Simulation summary

formula, system, functional, remark, result
single Al adatom on a free-standing h-BN monolayer containing a single B vacancy, TS for passing through the sheet, r²SCAN+rVV10, -, distance from the sheet's mid-plane 0.00 Å; Bader charge of Al 2.48 e; Hirshfeld moment of Al 0.00 μB; net spin moment 0 μB; shortest Al-N distance 1.70 Å; deformation energy of the sheet 0.66 eV
hydrogenated a-SiCN containing 39 atom % H (Si36N22C28H54 supercell), "reaction Si-C + H2S → Si-SH + H-C of one molecule with one Si-C bond, one representative site, d(Si–C) = 1.9 Å, attacked Si bound to 1 N + 3 C, leaving C to 1 H + 3 Si, ∠Si–C–X = 104°, 110°, 121°", PBE0-D3(BJ) on r²SCAN+rVV10 geometries, not checked against measurements; the glass is a bond-switching model, energy of the molecule beside the bond before it reacts (relative to the free gas and the empty glass) 0.74 eV
"amorphous multicomponent oxide with In, Ga and Zn cations in a mole ratio of 4:2:3", "Zn atom (bonded to 4 O; 3.10 Å from the defect) at an O vacancy holding one H (charge +1; as H on metal; the missing O was bonded to 3 In; nearest metals In at 2.0 Å, In at 2.2 Å, In at 2.2 Å, Ga at 3.0 Å and Zn at 3.1 Å)", r²SCAN, such values missed their lab check; a learned potential made the glass, quadrupole coupling C_Q of ⁶⁷Zn 21.2 MHz; field-gradient asymmetry η 0.43
"4H-SiC(0001), with one H on each top Si atom, after adsorbing 1.0 O per nm²", "reaction H2O(g) → O(surface) + H2(g), 0.98 nm² cell", RPBE//r²SCAN+rVV10, r2SCAN+rVV10 missed its lab check on metals; on the hexagonally stacked one of this polytype's two terraces, mean reaction energy (from zero up to this coverage) -0.61 eV